Simulation summary

rVV10 gives the hafnium iridium aluminum silicide Hf3IrAl3Si2 (P-62m) a V/N of 16.9 Å³/atom.
hybrid DFT (HSE06) predicts that the yttrium titanium carbide YTiC (P4/nmm) has a V/N of 17.6 Å³/atom.
DFT-PBEsol gives Mo2RuIr5Al4 (I4/mmm) (+1.6% uniaxial strain along [100]) (remark: without LO-TO splitting) an ω_max(Γ) of 390 cm^-1.
r²SCAN+D3(BJ) gives SrBiAsO6 (P312) (-2.4% biaxial strain in the (0001) plane) a computed minimum direct energy gap of 2.756 eV.
DFT (LDA) predicts that the potassium cadmium arsenide K4CdAs2 (R-3m) has an electron effective mass of 0.23 mₑ.
r²SCAN+SOC gives the platinum zinc silicide Pt2Zn2Si (P-3m1) an E_f of -0.51 eV/atom.
hybrid DFT (HSE06) predicts that the La-Fe-Bi compound La3FeBi (R3m) (+1% biaxial strain in the (0001) plane) (remark: without LO-TO splitting) has an ω_max(Γ) of 138 cm^-1.
DFT (r2SCAN) gives the Cu-Rh-Pt-Al compound CuRhPt2Al4 (P4mm) a theoretical density of 10.01 g/cm^3, a mean nearest-neighbour distance of 2.609 Å, an a-axis lattice constant of 3.072 Å, a c-axis lattice parameter of 11.68 Å and an average distance from the Cu site to its 8 nearest neighbors of 2.597 Å.
DFT-PBEsol predicts that the Sc-Zr-Al compound ScZr4Al (Cmmm) has an electronic DOS in a window of about ±0.2 eV centered on the Fermi energy of 1.302 states/eV per atom, a G_VRH of 29.61 GPa, an aggregate Young's modulus Y (VRH) of 80.11 GPa, a Hill-averaged Poisson ratio of 0.353, a longitudinal sound speed in the polycrystalline material of 4.769 km/s and a v_t (polycrystal) of 2.275 km/s.
DFT-PBEsol gives the beryllium zinc oxide BeZn3O4 (I-42m) a total (electronic + ionic) dielectric constant of 9.4.
DSH gives the beryllium cadmium zinc sulfide BeCdZn2S4 (R3m) (-1.5% biaxial strain in the (0001) plane) a computed bandgap energy of 3.28 eV.
DFT (LDA) gives CuPt-ordered Ga0.5Al0.5As (at 1.5 GPa) a V/N of 21.8 Å³/atom.
DFT (r2SCAN) gives CuAlSeTe (I212121) an E_f of -0.56 eV/atom.
PET-MAD-S 1.6 (machine-learned potential) gives ordered PbSe0.5Te0.5 (Pmm2) (+1.6% uniaxial strain along [010]) a strain energy of 2.240 meV/atom and a uniaxial stress (+ tensile, − compressive) of 1.350 GPa.
DFT-PBEsol gives the tin lead silicide Sn2PbSi (P-6m2) (remark: without LO-TO splitting) an ω_max(Γ) of 404 cm^-1.
DFT-PBEsol gives the palladium copper oxide PdCuO2 (R-3m) an E_f of -0.47 eV/atom.
rVV10 predicts that CaGe3S4 (Pm) (remark: doubtful) has an electron effective mass of 0.61 mₑ.
PBEsol+DMFT gives the Hf-Nb-Cr-In compound Hf6Nb2CrIn3 (Cmmm) a largest screened d-shell local moment in the paramagnetic phase of 0.599 μB, a largest instantaneous d-shell moment m_inst of 2.035 μB and a quasiparticle mass enhancement of 1.148.
DFT (LDA) gives the thallium cadmium fluoride Tl2CdF4 (I4/mmm) an E_f of -1.95 eV/atom.
DFT-PBEsol gives CoMn (Pm-3m) an E_f of 0.02 eV/atom.
MACE-MPA-0 (machine-learned potential) gives Gd3CuAg2O6 (C2/m) a bulk modulus of 106 GPa.
BLYP predicts that ordered Sn0.5Ge0.5 (Pmna) (+1% uniaxial strain along [010]) has an electronic DOS in a window of about ±0.2 eV centered on the Fermi energy of 0.099 states/eV per atom.
DFT-PBEsol predicts that Cs2Li4Br5Cl (I-42m) (+1.2% shear strain between [100] and [001]) has a total (electronic + ionic) dielectric constant of 6.0.
PET-MAD-S 1.6 (machine-learned potential) predicts that In4PAs2Sb (Pmm2) has a G_VRH of 24.67 GPa, an aggregate Young's modulus Y (VRH) of 64.21 GPa, a Hill-averaged Poisson ratio of 0.301, a hardness (Vickers, empirical estimate) of 3.726 GPa, a longitudinal sound speed in the polycrystalline material of 4.000 km/s and a v_t (polycrystal) of 2.134 km/s.